Computed values

Compound & Symmetry & System & Method & Average transverse strain [%] \\
\hline
ordered Zr$_{0.5}$Hf$_{0.5}$O$_{2}$ & P$\bar{4}$m2, #115 & +3.6% [110] uniaxial strain & DFT-PBE & -0.605 \\
epsilon-tantalum(III) nitride & P$\bar{6}$2m, #189 & +1.6% [0001] uniaxial strain & DFT-PBEsol & -0.353 \\